With rev-vdW-DF2, we obtain for NO(ads) on Al₃Sc(111) with Al/Sc termination a zero-point energy change on adsorption (ΔZPE) of 0.05 eV, a total net Bader charge summed over the adsorbate atoms of -1.98 e, an adsorbate-induced work function change, one adsorbate per 1.16 nm² of 0.33 eV and a highest adsorbate normal-mode frequency (harmonic approximation) of 873 cm⁻¹.
Calculations on gaseous TaCl5(CO) (name: carbonylpentachlorotantalum) with B2GP-PLYP-D3(BJ)//ωB97X-D3(BJ) (remark: not checked against measurements) yield an ionisation energy (vertical) of 10.61 eV, an IE_ad of 10.03 eV, an E(neutral) − E(anion) with both at the neutral equilibrium geometry of 2.13 eV, an adiabatic electron affinity EA_ad of 2.70 eV and an anion vertical electron detachment energy (VEDE) of 3.16 eV.